Task: estimate the r2SCAN result for the barium platinum aluminum phosphide Ba2Pt6AlP [R-3m].
Answer: lattice constant a 6.545 angstrom and unit-cell parameter c 17.05 angstrom